First-principles data

With HSE06, we obtain for antimony replacing aluminum (Sb_{Al}) in corundum (aluminum(III) oxide) (charge +1, spin 1/2, about C3 symmetry, nucleus: Al with 6 O at 1.81 to 1.98 Å, 2.93 Å from the atom with the most spin, mean of 3 alike) (remark: this charge is never the stable one) a quadrupole coupling eQVzz/h of ²⁷Al of -3.65 MHz, a field-gradient asymmetry η of 0.40, a net spin on the atom (in its Voronoi cell) of -0.001 electrons and a net p spin on the atom (in its PAW sphere) of -0.001 electrons.
Calculations on an aluminum-on-nitrogen antisite (Al_{N}) in aluminium nitride (AlN) (charge -1, spin 1/2, about Cs symmetry, nucleus: Al with 3 N at 1.89 to 1.90 Å and 1 Al at 2.25 Å, 2.25 Å from the atom with the most spin) with PBEsol on HSE06 geometries yield a quadrupole coupling eQVzz/h of ²⁷Al of -6.82 MHz and a net spin on the atom (in its Voronoi cell) of 0.017 electrons.